DFT results

[PET-MAD-S 1.6 (machine-learned potential)] Ga3AlBSb5 [R3m]: Hill shear modulus = 34.51 GPa, VRH Young's modulus = 85.80 GPa, single-crystal elastic constant C11 = 101.9 GPa, single-crystal elastic constant C12 = 32.40 GPa, single-crystal elastic constant C13 = 27.01 GPa, single-crystal elastic constant C33 = 125.4 GPa
[DFT (PBEsol)] antiperovskite Mg3NSb: Hill shear modulus = 64.64 GPa, VRH Young's modulus = 154.3 GPa, single-crystal elastic constant C11 = 153.4 GPa, single-crystal elastic constant C12 = 49.11 GPa, single-crystal elastic constant C44 = 74.62 GPa
[DFT (PBEsol)] Ga4BAs5 [R3m, No. 160]: Hill shear modulus = 46.44 GPa, VRH Young's modulus = 115.9 GPa, single-crystal elastic constant C11 = 138.4 GPa, single-crystal elastic constant C12 = 47.34 GPa, single-crystal elastic constant C13 = 37.14 GPa, single-crystal elastic constant C33 = 169.8 GPa
[DFT (r2SCAN)] zircon-type ScVO4: Hill shear modulus = 51.96 GPa, VRH Young's modulus = 141.0 GPa, single-crystal elastic constant C11 = 279.1 GPa, single-crystal elastic constant C12 = 83.71 GPa, single-crystal elastic constant C13 = 109.7 GPa
[DFT (PBEsol)] K2Ca2BiAs [P4mm]: Hill shear modulus = 10.16 GPa, VRH Young's modulus = 26.09 GPa, single-crystal elastic constant C11 = 41.39 GPa, single-crystal elastic constant C12 = 3.80 GPa, single-crystal elastic constant C13 = 14.44 GPa
[rVV10] WTa2S2Se4 [Cm, No. 8]: Hill shear modulus = 29.06 GPa, VRH Young's modulus = 73.27 GPa, VRH Poisson's ratio = 0.261
[PET-OMAD-S (machine-learned potential)] La2AlSi2 [Immm]: Hill shear modulus = 37.65 GPa, VRH Young's modulus = 95.40 GPa, VRH Poisson's ratio = 0.267, aggregate compressional wave velocity VP = 4.710 km/s, aggregate shear-wave velocity VS = 2.656 km/s, Debye characteristic temperature from elastic data = 311.8 K
[hybrid DFT (HSE06)] BaIrSnO6 (barium iridium tin oxide) [P312, No. 149] (remark: not the ground state): Hill shear modulus = 37.10 GPa, VRH Young's modulus = 98.18 GPa, single-crystal elastic constant C11 = 190.9 GPa, single-crystal elastic constant C12 = 104.1 GPa, single-crystal elastic constant C13 = 52.28 GPa, single-crystal elastic constant C33 = 101.8 GPa